According to harmonic transition-state theory on r2SCAN+rVV10//rev-vdW-DF2, the step Si₃H₈* + F* → SiH₃SiH₂SiH₂* + HF* on ZrSi₂(021) in the setting with c < a < b, Si-terminated (remark: the same calculation in rev-vdW-DF2 missed its lab check on barriers; an adsorbed state has a lower form, perhaps behind a barrier; a pose with a barely broken bond is lower; the path may rise further; a lower path, on which other bonds change too, may exist; only an estimate, as no saddle converged) has a log10 of the forward rate coefficient in s⁻¹ per surface site at 200 °C, for unit coverages of the reactants of 2.0, a log10 of the forward rate coefficient in s⁻¹ per surface site at 300 °C, for unit coverages of the reactants of 3.9 and a log10 of the forward rate coefficient in s⁻¹ per surface site at 400 °C, for unit coverages of the reactants of 5.3. At the harmonic transition-state theory on rev-vdW-DF2 level, NH₃* → NH₂* + H* on Al/Cu-terminated θ-CuAl₂(101) (remark: this method missed its lab check on barriers) shows a log10 of the forward rate constant in s⁻¹ at 200 °C of 4.8, a log10 of the forward rate constant in s⁻¹ at 300 °C of 6.2, a log10 of the forward rate constant in s⁻¹ at 400 °C of 7.1, a 300 °C reverse rate constant per site at unit coverages, log10(k/s⁻¹) of 2.8 and a log10 of the reactive sticking coefficient at 300 °C of -2.5. According to harmonic transition-state theory on r2SCAN+rVV10//rev-vdW-DF2, the reaction of adsorbed 1,5-cyclooctadiene with adsorbed O to give cyclo[CH₂CH₂CHCHCH₂CHCHCH]* and OH* on Rh(100) (cod: 1,5-cyclooctadiene) (remark: the same calculation in rev-vdW-DF2 missed its lab check on barriers; a lower path, on which other bonds change too, may exist) has a log10 of the forward rate coefficient in s⁻¹ per surface site at 200 °C, for unit coverages of the reactants of 1.2, a log10 of the forward rate coefficient in s⁻¹ per surface site at 300 °C, for unit coverages of the reactants of 3.3, a log10 of the forward rate coefficient in s⁻¹ per surface site at 400 °C, for unit coverages of the reactants of 4.8 and a 300 °C reverse rate constant per site at unit coverages, log10(k/s⁻¹) of -1.6. At the harmonic transition-state theory on optB88-vdW//rev-vdW-DF2 level, the reaction Ru(dmbd)(CO)3* → Ru(dmbd)(CO)2* + CO* on Al/Ru-terminated RuAl(110) (dmbd: 2,3-dimethylbutadiene) (remark: the same calculation in rev-vdW-DF2 missed its lab check on barriers) shows a log10 of the forward rate constant in s⁻¹ at 200 °C of 12.4, a log10 of the forward rate constant in s⁻¹ at 300 °C of 12.5, a log10 of the forward rate constant in s⁻¹ at 400 °C of 12.6, a 300 °C reverse rate constant per site at unit coverages, log10(k/s⁻¹) of 0.1 and a log10 of the reactive sticking coefficient at 300 °C of 0.0. At the harmonic transition-state theory on rev-vdW-DF2 level, the dissociation of SiH₃N(CH₃)₂* into SiH₂N(CH₃)₂* and H* on the Si-terminated C54 TiSi₂(111) surface precovered with 8.8 Br atoms/nm² (simulation cell of 1.36 nm² in the surface plane) (remark: this method missed its lab check on clean surfaces' barriers; the surface itself rearranges; an adsorbed state may be short-lived; it may split as it lands; the layer has a lower arrangement that the search missed; the search may have missed a lower arrangement of the layer; may include a further rebuilding of the surface; the layer is metastable; may be too fast, as any rise to the separated fragments isn't counted) shows a log10 of the forward rate constant in s⁻¹ at 200 °C of -2.8, a log10 of the forward rate constant in s⁻¹ at 300 °C of -0.3 and a log10 of the forward rate constant in s⁻¹ at 400 °C of 1.5. At the harmonic transition-state theory on optB88-vdW//rev-vdW-DF2 level, the reaction Hf(N(CH3)2)3(NH3)* → Hf(HN(CH3)2)(N(CH3)2)2(NH2)* on Hf/N-terminated HfN(100) (remark: the same calculation in rev-vdW-DF2 missed its lab check on barriers) shows a log10 of the forward rate constant in s⁻¹ at 200 °C of 5.3, a log10 of the forward rate constant in s⁻¹ at 300 °C of 6.8, a log10 of the forward rate constant in s⁻¹ at 400 °C of 7.8 and a log10 kb(300 °C) in s⁻¹, backward reaction of 1.6. At the harmonic transition-state theory on optB88-vdW//rev-vdW-DF2 level, the reaction Mo(PF3)3* → Mo(PF3)2* + PF3* on Si-terminated hexagonal MoSi2(10-11) (remark: the same calculation in rev-vdW-DF2 missed its lab check on barriers) shows a log10 of the forward rate constant in s⁻¹ at 200 °C of -2.7, a log10 of the forward rate constant in s⁻¹ at 300 °C of 0.1, a log10 of the forward rate constant in s⁻¹ at 400 °C of 2.2 and a 300 °C reverse rate constant per site at unit coverages, log10(k/s⁻¹) of 3.5. At the harmonic transition-state theory on rev-vdW-DF2 level, the reaction Al(C2H5)2(dmap)* → Al(C2H5)(dmap)* + C2H5* on Al-terminated Ni2Al3(10-11) (dmap: 1-dimethylamino-2-propoxide) (remark: this method missed its lab check on barriers; no saddle was found on the path) shows a log10 of the forward rate constant in s⁻¹ at 200 °C of 8.7, a log10 of the forward rate constant in s⁻¹ at 300 °C of 9.5, a log10 of the forward rate constant in s⁻¹ at 400 °C of 10.1, a 300 °C reverse rate constant per site at unit coverages, log10(k/s⁻¹) of 3.9 and a log10 of the reactive sticking coefficient at 300 °C of 0.0. According to harmonic transition-state theory on rev-vdW-DF2, the reaction Ni(iPr-dad)2* → Ni(iPr-dad)* + iPr-dad* on Ni/Si-terminated NiSi(111) precovered with 1.3 N(CH3)2 per nm² (1.54 nm² cell, iPr-dad: 1,4-diisopropyl-1,4-diazabutadiene) (remark: this method missed its lab check on clean surfaces' barriers; the barrier may be too high, as the path starts above the reactants' lowest state; DFT didn't follow the whole path; may be too fast, as any rise to the separated fragments isn't counted) has a log10 of the forward rate constant in s⁻¹ at 200 °C of 2.5, a log10 of the forward rate constant in s⁻¹ at 300 °C of 4.1 and a log10 of the forward rate constant in s⁻¹ at 400 °C of 5.3. At the harmonic transition-state theory on optB88-vdW//rev-vdW-DF2 level, ligand dissociation Ir(C₂H₄)(acac)* → acac* + Ir(C₂H₄)* on the (100) facet of Ir (acac: acetylacetonate) (remark: the same calculation in rev-vdW-DF2 missed its lab check on barriers; the saddle is mainly another motion than the bond's breaking) shows a log10 of the forward rate constant in s⁻¹ at 200 °C of 10.2, a log10 of the forward rate constant in s⁻¹ at 300 °C of 10.7, a log10 of the forward rate constant in s⁻¹ at 400 °C of 11.0 and a 300 °C reverse rate constant per site at unit coverages, log10(k/s⁻¹) of 8.8. According to harmonic transition-state theory on r2SCAN+rVV10//rev-vdW-DF2, scission of surface-bound CCHCHCCO into surface-bound CCHCHC and CO on Pt(111) (remark: the same calculation in rev-vdW-DF2 missed its lab check on barriers) has a log10 of the forward rate constant in s⁻¹ at 200 °C of 6.9, a log10 of the forward rate constant in s⁻¹ at 300 °C of 8.0, a log10 of the forward rate constant in s⁻¹ at 400 °C of 8.8 and a 300 °C reverse rate constant per site at unit coverages, log10(k/s⁻¹) of -0.6. According to harmonic transition-state theory on rev-vdW-DF2, the elementary step Si₂H₆* → SiH₃SiH₂* + H* on the Co/Si-terminated CoSi(100) surface precovered by 2.6 acac nm⁻² (1.56 nm² cell, acac: acetylacetonate) (remark: this method missed its lab check on clean surfaces' barriers; the surface itself rearranges; the layer rearranges into a higher form than its reference, and a lower one may exist; it may split as it lands) has a log10 of the forward rate constant in s⁻¹ at 200 °C of 10.5, a log10 of the forward rate constant in s⁻¹ at 300 °C of 11.0 and a log10 of the forward rate constant in s⁻¹ at 400 °C of 11.3.